Formula	Space group	Case	Method	Remark	Result
monoclinic zirconium dioxide	#14	Fe interstitial defect, in the energetically most favorable arrangement on its migration route	DFT (r2SCAN)	a rival form or path lies close; not checked against measurements	V$_{rel}$ (q = +3, E$_F$ = VBM) 6.7 Å³; Ω$_{rel}$ for q = +3 with E$_F$ at the conduction-band minimum 7.1 Å³
B_Si point defect near the SiO$_2$/Si(001) interface	-	located in Si, interface 1 at a distance of 0.6 Å	HISS	one site in one model; the same calculation in HSE06 missed its lab check	thermodynamic charge-state transition energy (0/-1) from the top of the silicon valence band 0.98 eV
SiH3(NiPr2) adsorbed on bare monoclinic HfO2(001)	-	coverage 0.95 per nm², intact	RPBE-D3//r2SCAN+rVV10	not checked against measurements; the surface is metastable, as it has a lower form; at best metastable, as a reacted form is lower in r2SCAN+rVV10; a bond of the surface opens	adsorption energy (negative if bound) -1.68 eV
Al$_7$InN$_8$	#8	substitutional Ce on the Al site, ordered compound, not a random alloy, Wyckoff site 2a, 4 × N at d$_{avg}$ = 1.91 Å	DD-RSH-CAM	not checked against measurements	ZPL energy for hole capture by the 0 charge state 2.85 eV; relaxation energy for hole capture in charge state 0 0.88 eV; average phonon energy for hole capture in charge state 0 79 meV; lower-bound Huang-Rhys factor for capture of a hole by the defect with charge 0 11.2; classical activation energy for non-radiative capture of a hole by the defect with charge 0 1.10 eV; vertical emission energy for radiative hole capture by the 0 state 1.97 eV
aqueous-phase association [B(C$_2$H$_4$NO$_2$)(OH)$_2$] + C$_2$H$_5$NO$_2$ ⇌ [B(C$_2$H$_4$NO$_2$)(C$_2$H$_5$NO$_2$)(OH)$_2$]	-	ligand, in any protonation state: glycinate	PBE0-D3(BJ)/SMD//B3LYP-D4 with no outer waters	not checked against measurements, and ωB97M-V/SMD's mean absolute error on binding constants is 9.3 log units	logarithm of the equilibrium constant (log_10 K) at 25 °C -5.5
amorphous indium gallium zinc oxide with an atomic ratio of In:Ga:Zn = 1:3:6	-	O atom (neighbours Zn at 2.03 Å (which has 4 O), Zn at 2.03 Å (4 O), In at 2.14 Å (5 O), In at 2.19 Å (4 O); 3.0 Å from the defect) at an O vacancy holding one H (charge 0; as H on metal; the missing O was bonded to 3 In and 1 Zn; nearest metals Zn at 2.3 Å, In at 2.3 Å, In at 2.3 Å, In at 2.6 Å and In at 3.0 Å)	LAK on r2SCAN geometries	not checked against measurements; a learned potential made the glass; it may ionize in a larger cell; this form is never the stable one in HSE06	¹⁷O isotropic hfcc -181 MHz; ¹⁷O hyperfine principal value (smallest in magnitude) -172 MHz; intermediate-magnitude ¹⁷O A-tensor principal component -172 MHz; ¹⁷O hyperfine principal value (largest in magnitude) -199 MHz
rutile (titania)	-	substitutional Ru on the Ti site, charge -1, spin 1/2, about D2h symmetry	PBEsol on HSE06 geometries	-	combined contribution of all oxygen atoms to the net spin magnetisation 0.25 electrons; combined contribution of all ruthenium atoms to the net spin magnetisation 0.72 electrons; combined contribution of all titanium atoms to the net spin magnetisation 0.04 electrons
α-Al2O3	R-3c	interstitial Fe, neutral, 2 unpaired electrons, averaged over directions	r2SCAN + T-matrix and Boltzmann transport	this method missed its lab check; leaves out scattering by the defect's spin or reorientation; may not be converged in the phonon mesh	phonon thermal conductivity at 300 K and a defect density of 1 × 10¹⁷ cm⁻³ 39.5 W/mK; κ$_L$ at 300 K with 1 × 10¹⁸ defects/cm³ 39.2 W/mK; lattice thermal conductivity at 300 K for a defect concentration of 1 × 10¹⁹ cm⁻³ 36.7 W/mK; lattice heat conductivity for 1 × 10²⁰ defects per cubic centimetre at 300 K 26.0 W/mK; κ$_{ph}$ (T = 300 K, n$_{def}$ = 1 × 10²¹ cm⁻³) 11.3 W/mK
wurtzite gallium(III) nitride	#186	substitutional Mn on the Ga site next to a Be interstitial defect, q = +2, point group Cs	RPBE at r2SCAN's lattice	-	interatomic distance d_Be–N from the defect Be, averaged over 3 adjacent N atoms 1.676 angstrom
gas-phase proton-transfer reaction WO$_2$(OH)Cl + H$_2$O → WO$_2$(OH)$_2$ + HCl	-	-	r2SCAN-D4//ωB97X-D3(BJ)	the same calculation in ωB97M-V missed its lab check on transition metals' reaction enthalpies	298 K reaction enthalpy 18.2 kJ mol⁻¹
a-InGaZnO$_4$ terminated by OH at an areal density of 6.9 nm⁻²	-	band of the O-H stretch of hydrogen-bonded OH bonded to Ga and In (the higher in wavenumber of 2 such; one mode per cell) at the reacting site after the step O-H* + WF6 → O-WF5* + HF, cell covering 1.2 square nanometres	rev-vdW-DF2	not checked against measurements; one small patch, and a learned potential made the glass; the product may have lower forms	per-cell infrared absorption intensity for light polarized normal to the surface 17 km/mol
4H-silicon carbide	-	substitutional F on the C site next to a C vacancy, 4H polytype, charge +2, C1 symmetry, atom: the defect's F, with 2 Si as neighbours	DFT (r2SCAN)	-	Si–F–Si valence angle 125 deg
cassiterite (stannic oxide)	-	substitutional Sb on the Sn site next to substitutional Zn on the Sn site, charge 0, spin 1/2, about Cs symmetry, nucleus: Sn with 6 O at 2.00 to 2.13 Å, 2.13 Å from the atom with the most spin	PBEsol on HSE06 geometries	-	Voronoi spin population of the atom -0.005 electrons
wurtzite AlN	P63mc	Li on Al's site next to Mg on Al's site, charge -1, spin 1, about Cs symmetry, nucleus: N with 3 Al at 1.90 to 1.91 Å and 1 Li at 2.23 Å, 3.48 Å from the atom with the most spin	r2SCAN on HSE06 geometries	-	¹⁴N quadrupole coupling constant e²qQ/h 5.11 MHz; Voronoi spin population of the atom 0.703 electrons
β-phase Si$_3$N$_4$ (0001) surface with areal densities of 6.0 NH$_2$/nm² and 6.0 NH/nm²	-	band of the rock of NH2 bonded to Si (6 modes per cell) at the reacting site before the step N-H* + HfBr4 → N-HfBr3* + HBr, cell covering 1.5 square nanometres	r2SCAN+rVV10	not checked against measurements	per-cell infrared absorption intensity for light polarized normal to the surface 15 km/mol
reaction SiCl$_4$* → SiCl$_3$* + Cl* on Si-terminated NbSi$_2$(10$\bar{1}$2) precovered with 6.5 CH$_3$ per nm²	-	1.53 nm² of surface per periodic cell	harmonic transition-state theory on optB88-vdW//rev-vdW-DF2	the same calculation in rev-vdW-DF2 missed its lab check on clean surfaces' barriers; the surface itself rearranges; the barrier may be too high, as the path starts above the reactants' lowest state; may include a further rebuilding of the surface; the barrier may be too low, as DFT didn't follow the whole path; may be too fast, as any rise to the separated fragments isn't counted	log10 of the forward rate constant in s⁻¹ at 200 °C -2.2; log10 of the forward rate constant in s⁻¹ at 300 °C 0.5; log10 of the forward rate constant in s⁻¹ at 400 °C 2.5